a free-standing (010) film of 4 cation layers cut from polar orthorhombic (Pca21) HfO2, polar axis c, with 2 × (O replaced by 2 F) on each face per 26 Å² cell by HSE06 on r2SCAN+rVV10 geometries (remark: not checked against measurements; the bare film is only metastable; it may have no barrier to the lower form; only metastable) -> total-energy change per oxygen atom of the bare film replaced by 2 F, with uptake of HF and release of H₂O (exothermic if negative) -2.334 eV, ionisation energy change ΔIE from the bare film (bulk band-edge reference, two-face average) 1.13 eV